First-principles data

Crystal & Space group & System & Functional & Remark & Result \\
\hline
one additional C atom incorporated in an amorphous MoN matrix & - & in one cell, at the highest saddle of the easiest endless path, with nearby atoms Mo 1.91, N 1.95, Mo 2.07, Mo 2.22 Å away, without zero-point energy & RPBE on rescaled r²SCAN geometries & not checked against measurements; the glass itself settled at a saddle, which makes this unsure; for H in metallic glasses such barriers are mostly above the measured ones; a learned potential made the glass & permeation barrier per C atom with respect to diamond 2.70 eV; diffusion activation energy 2.75 eV \\
MoSi$_{2}$ & I4/mmm & vacancy-mediated migration of Ga, replacing silicon, with a silicon-site vacancy as its partner & PBEsol on r²SCAN geometries & not checked against measurements; activation energies built on it missed their lab check & migration barrier within the (001) plane 0.62 eV; upper bound on the migration barrier for three-dimensional diffusion 1.35 eV; highest saddle-point energy for solute jumps, relative to the most stable solute–vacancy pair 0.36 eV \\
TeZn & - & Bi substituting for Zn (Bi$_{Zn}$) & HSE06 & spin-orbit coupling matters here, and is left out & E(+1/0) - E$_{VBM}$ 1.51 eV; E$_{CBM}$ - E(+1/0) 0.81 eV; E(0/−1) - E$_{VBM}$ 1.85 eV; E$_{CBM}$ - E(0/−1) 0.47 eV \\
the gas-phase protolysis Al(CH3)2Cl + HN(CH3)2 → Al(N(CH3)2)(CH3)Cl + CH4 & - & - & ωB97M-V//ωB97X-D3(BJ) & - & H(products) − H(reactants) at 298 K -93.8 kJ mol⁻¹; Gibbs free energy change for the reaction at 100 °C and 1 bar -79.5 kJ mol⁻¹; Gibbs free energy change for the reaction at 200 °C and 1 bar -75.7 kJ mol⁻¹; Gibbs free energy change for the reaction at 300 °C and 1 bar -71.9 kJ mol⁻¹; Gibbs free energy change for the reaction at 400 °C and 1 bar -68.0 kJ mol⁻¹ \\
amorphous Ga-Zn oxide (Ga:Zn = 2:1) & - & H atom (neighbours Ga at 1.72 Å (which has 3 O), Ga at 1.74 Å (4 O); nearest O at 2.69 and 2.82 Å) at an O vacancy holding one H (charge 0; as H on metal; the missing O was bonded to 2 Ga and 1 Zn; nearest metals Ga at 1.8 Å, Ga at 1.9 Å, Zn at 3.3 Å, Ga at 3.3 Å and Ga at 3.3 Å) & LAK on r²SCAN geometries & a learned potential made the glass; the structure isn't a minimum in HSE06; it may ionize in a larger cell; this form is never the stable one in HSE06 & local s spin magnetization inside the PAW sphere 0.003 electrons \\
amorphous In-Zn-O with In:Zn = 1:1 & - & O atom (bonded to 3 In and 1 Zn at 2.06 to 2.16 Å), melt-quench model no. 5, without defects & r²SCAN with semicore states & such values missed their lab check; a learned potential made the glass & ¹⁷O C_Q -3.41 MHz \\
reactant complex of the gas-phase oxidative addition Cu(acac) + N2H4 → Cu(acac)(NH2)2 & - & singlet; acac: acetylacetonate & PW6B95-D3(BJ)//ωB97X-D3(BJ) & not checked against measurements & enthalpy at 298 K with respect to the infinitely separated reactants -115.4 kJ mol⁻¹ \\
hexacoordinate site on the (100) face of ScF$_{3}$ & - & reaction Sc* + F* + HNMe2(g) → Sc(NMe2)* + HF(g) at a top Sc atom (originally bonded to 6 F), lateral cell area of 1.62 nm² & HSE06-D3(BJ)//r²SCAN+rVV10 & not checked against measurements & reaction energy of ligand uptake 1.16 eV \\
germanium dangling bond with two Si back-bonds and one Ge back-bond near the SiO$_{2}$/Si$_{0.5}$Ge$_{0.5}$(001) interface, Si$_{0.5}$Ge$_{0.5}$ relaxed & - & in the Si$_{0.5}$Ge$_{0.5}$, 0.6 Å away from interface 2 & TASK & one site in one model; one charge is only metastable; the same calculation in HSE06 failed its lab check on Si and SiC & +1/0 trap level above the Si$_{0.5}$Ge$_{0.5}$ valence band edge -0.66 eV \\
bare AlN(10-10) & - & adsorbed product of the step TiCl4 → TiCl3* + Cl*, coverage 1.08 per nm² & r²SCAN on r²SCAN+rVV10 geometries & the product may have lower forms & change in vacuum level on adsorption (after minus before) 1.00 eV \\
(2×1) Si(100) with Cl on every dimer atom, one each & - & etch step (*Si)2SiCl2 + F(g) → (*Si)SiCl2F + *Si• (F• breaking the Si-Si back bond; once the site has reacted with 1 Cl2), lateral cell area of 1.18 nm² & HSE06-D3(BJ)//r²SCAN+rVV10 & not checked against measurements; includes the strain of a crowded layer; the path was followed in a higher electronic state & E(product) − E(separated reactants) -4.64 eV \\
the reaction N2* → 2 N* on Al/Cu-terminated θ-CuAl2(101) & - & - & r²SCAN+rVV10//rev-vdW-DF2 & the same calculation in rev-vdW-DF2 missed its lab check & E$_{a}$ from the adsorbed reactant 0.54 eV; apparent activation energy relative to the gas-phase reactant 0.45 eV \\
amorphous InGaZnO_x (In/Ga/Zn molar ratio 4/1/1) & - & O atom (neighbours In at 2.14 Å (which has 5 O), In at 2.16 Å (5 O), In at 2.21 Å (5 O), In at 2.23 Å (6 O); 2.68 Å from the defect) at an O vacancy holding one H (charge +1; as H on metal; the missing O was bonded to 4 In; nearest metals In at 2.1 Å, In at 2.2 Å, In at 2.3 Å, In at 2.8 Å and In at 3.8 Å) & HSE06 on r²SCAN geometries & such values missed their lab check; a learned potential made the glass & ¹⁷O C_Q -2.58 MHz; EFG tensor asymmetry 0.53 \\
monoclinic HfO$_{2}$ & - & F substituting for O neighboring Sr substituting for Hf (F$_{O}$–Sr$_{Hf}$), charge 0, spin 1/2, on the O site with 3 Hf at a mean 2.08 Å, about C1 symmetry, nucleus: Hf with 7 O at 2.04 to 2.23 Å, 3.08 Å from the atom with the most spin & PBEsol on HSE06 geometries & this charge is never the stable one; the isotropic part lacks core polarization & ¹⁷⁷Hf Fermi contact hyperfine interaction -6.79 MHz; axial part (A∥ − A$_{iso}$)/2 of the ¹⁷⁷Hf hyperfine tensor -0.26 MHz \\
diamond(111), with one H on each top C atom, after adsorbing 18.3 O per nm² & - & removal of one surface atom as C(g), lateral cell area of 0.88 nm² & HSE06//r²SCAN+rVV10 & not checked against measurements; an upper bound & energy of removal at the most favourable site found, using surface ligands where any are needed 12.77 eV \\
half-monolayer (2×1) phase of O in triply coordinated sites on Mo(110) & - & Hf atom (in C12H30HfN3; bonded to 3 N, and to 2 O of the surface) of reacted Hf(NEt2)4 (split into C12H30HfN3 (on O) and C4H10N (on Mo)), coverage 0.55 × 10¹⁴ cm⁻² & PBEsol ΔSCF on r²SCAN+rVV10 geometries & not checked against measurements; other products may be lower; less sure for a transition metal in a compound & core-level Hf 4f7/2 binding-energy shift (relative to Hf bonded to 4 N in gaseous Hf(NEt2)4, after adding the adsorbate-free surface's work function) 0.78 eV \\
AsGa & - & Ir substituting for Ga (Ir$_{Ga}$), net magnetization 1 μB (q = +1), 2 μB (q = 0) & r²SCAN + one-dimensional multiphonon theory with HSE06 coupling & the spin is unsure; from an extrapolated curve; other routes probably dominate; such values missed their lab check badly, and real capture can be far faster & σ$_{n}$ (direct multiphonon, 300 K, q = +1) 1e-22 cm²; direct non-radiative multiphonon capture cross-section for holes at 300 K, defect initially in charge state 0 3e-17 cm² \\
amorphous Hf2Si2O5N2 & - & reaction Si-N + H2 → Si-H + H-N of one molecule with one Si-N bond, at one 1.68 Å bond picked as typical, with the attacked Si bonded to 2 O and 2 N, and the leaving N to 2 Si and 1 Hf at angles of 126° and 134° to the bond & r²SCAN+rVV10 & not checked against measurements; a learned potential made the glass; the search is unsure in glasses with a metal & energy of the molecular precursor state relative to the gas-phase molecule plus the empty glass 0.91 eV \\
a Si vacancy near the interface of HfO2 on Si(001) & - & 3.0 Å into the Si from interface 2, the lower (001) face of Si against HfO2, at a site bonded to 4 Si & TASK & one site in one model; one charge is only metastable; a nearby site is lower; a lower state of another sort isn't counted; not converged with the cell's size; a broken-symmetry spin state; the same calculation in HSE06 missed its lab check & +1/0 CTL with respect to the VBM of Si -0.09 eV \\
wurtzite GaN & P63mc & In on Ga's site next to a vacancy of Ga, charge -1, spin 1, about Cs symmetry, nucleus: Ga with 4 N at 1.87 to 1.97 Å, 3.86 Å from the atom with the most spin & r²SCAN on HSE06 geometries & - & C$_{Q}$(⁶⁹Ga) -25.1 MHz; spin-up minus spin-down electron count in the atom's Voronoi cell -0.002 electrons \\
an extra Ir atom in amorphous AlN & - & charge +3, Fermi level at mid-gap, mean over cells' lowest sites & HSE06 on r²SCAN geometries & not checked against measurements; a learned potential made the glass; charge or spin leaves the guest in some cells & solution energy relative to a free Ir atom -1.68 eV \\
the reaction CH2CHCHCH* + O* → CH2CHCCH* + OH* on Rh(100) & - & - & rev-vdW-DF2 & - & d$_{TS}$(C-H), breaking bond 1.44 angstrom; forming H-O bond distance at the TS 1.23 angstrom; imaginary frequency of the transition state (magnitude, rigid slab) 1551 cm-1; net adsorbate charge at the transition state from Bader analysis -0.92 e; ZPE correction to E$_{a}$,fwd -0.15 eV \\
transition state for conversion of MoH$_{2}$(O)Cl$_{2}$ and H$_{2}$ into MoH$_{3}$(O)Cl and HCl by homogeneous vapor-phase protonolysis & - & on the S = 0 spin surface & ωB97X-V & - & magnitude of ν$_{imag}$ 718 cm-1; r_Mo–H (extra reactant–reactant bond) 1.96 angstrom; Mo-H MBO (additional reactant–reactant bond) 0.24; Hirshfeld partial charge summed over the first reactant's atoms -0.07 e \\
α-Al2O3 & R-3c & Ca on Al's site next to Cl on O's site, in its lowest form at each charge & HSE06 & not checked against measurements & E(+1/0) - E$_{VBM}$ 0.84 eV; pressure dependence of the (+1/0) level above E$_{V}$, d(E$_{T}$ − E$_{V}$)/dP -4 meV/GPa; ∂(E$_{CBM}$ − ε(+1/0))/∂P 55 meV/GPa \\
Al(acac)Cl adsorbed on Al-terminated NiAl(100) & - & acac: acetylacetonate & optB88-vdW//rev-vdW-DF2 & the same calculation in rev-vdW-DF2 missed its lab check & ΔE$_{form}$, energy zero set by solid Al and CH$_{4}$, H$_{2}$O, HCl and H$_{2}$ gases -1.17 eV \\
CH$_{3}$CH$_{2}$I* → CH$_{3}$CHI* + H* on Ru(0001) with 1.3 hfac ligands per nm² preadsorbed & - & 1.59 nm² cell, hfac: hexafluoroacetylacetonate & rev-vdW-DF2 & this method missed its lab check on clean surfaces' barriers; only an estimate, as no saddle converged; further bonds break past the saddle & E$_{a}$ from the adsorbed reactant 0.63 eV; reverse activation barrier from the separately adsorbed products 0.86 eV \\
wurtzite ZnO & P63mc & Cu on Zn's site next to Si on Zn's site, in its lowest form at each charge & HSE06 & a doubtful electronic state; not checked against measurements & minimum eigenvalue of the elastic dipole tensor P(q = +2), electron chemical potential at the VBM (positive for a defect that expands the host) -2.1 eV; middle eigenvalue of the elastic dipole tensor, charge state +2, E$_{F}$ at the valence band maximum (positive for lattice expansion) 2.5 eV; P$_{max}$(q = +2, E$_{F}$ = E$_{VBM}$), largest eigenvalue of the elastic dipole tensor (positive = expansion) 4.1 eV \\
O vacancy near the interface of HfO2/SiO2 on Si(001) (model 2) & - & 0.3 Å inside the amorphous HfO$_{2}$ layer from interface 3 (second SiO$_{2}$/HfO$_{2}$ boundary), 3 Hf neighbours bonded & TASK & one site in one model; one charge is only metastable; the glass itself may hold the carrier; the defect moves or rebonds away from this site; not converged with the cell's size; a lower structure may be missing; the same calculation in HSE06 missed its lab check & +2/0 CTL with respect to the VBM of Si 1.85 eV \\
a Ga dangling bond (backed by three As) near the interface of Al2O3 on In0.5Ga0.5As(110) & - & 1.2 Å into the In0.5Ga0.5As from interface 1, the upper (110) face of In0.5Ga0.5As against Al2O3, total charge -1, reaction: Ga-H + H in a bond of the channel → bare Ga + H2 & HISS + transition-state theory with a kT/h prefactor & one path at one site in one model; the bonds that change differ from those named; not checked against measurements & log10 k$_{f}$ (k$_{f}$ in s⁻¹, ZPE-corrected) at 125 °C 0.6; log10 k$_{f}$ (k$_{f}$ in s⁻¹, ZPE-corrected) at 400 °C 5.8 \\
antiparallel bilayer of H-WTe2 on PtS2 in AbC BaB stacking & - & stacking notation starts at the bottom, capitals mark anions, common in-plane lattice imposed on the layers & r²SCAN+rVV10 & not checked against measurements & energy relative to AbC AcA stacking 18.60 meV per unit cell; van der Waals gap (distance between facing atomic planes) 3.285 angstrom; out-of-plane potential difference (top minus bottom, in vacuum) 237.0 mV; rigid-layer shear mode frequency 14.1 cm-1; interlayer breathing mode of rigid layers 25.1 cm-1; electron transfer from the bottom layer to the top layer -7.17 ×10¹² cm⁻² \\
wet chemical oxidation of the In-P bond in InP (cluster model In(OH)$_{2}$(H$_{2}$O)-PH$_{2}$) by HO$_{2}$⁻ in water & - & stepwise oxidation mechanism, 3 additional explicit waters, etchant concentration 1 mol/L & ωB97M-V/SMD//B3LYP-D4 & this method missed its lab check; includes the metal's uptake of water; the metal may hold too few waters & third-transition-state electronic energy ΔE measured from the isolated reactants (In–P bond scission accompanied by H transfer) -379.3 kJ mol⁻¹ \\
a-SiO$_{2}$ (4.1 F/nm²) & - & etch step (*O)2SiF2 + HCl(g) → (*O)SiClF2 + *OH (HCl breaking the Si-O back bond; once the site has reacted with 1 HF), at the Si atom initially bonded to two F (1.56, 1.57 Å) and two O (1.60, 1.60 Å), 1.60 Å bond cleaved, 1.45 nm² surface cell & r²SCAN+rVV10 & one patch of a glass that a learned potential made; one site of one small amorphous model; the surface is metastable, as it has a lower form & zero-point vibrational energy (ZPVE) correction to the barrier height from the adsorbed state 0.02 eV; ZPE correction to the transition-state energy relative to the separated reactants 0.05 eV; vibrational zero-point correction to ΔE$_{ads}$ of the unreacted molecule 0.03 eV; vibrational zero-point correction to the product energy with respect to the infinitely separated reactants 0.11 eV \\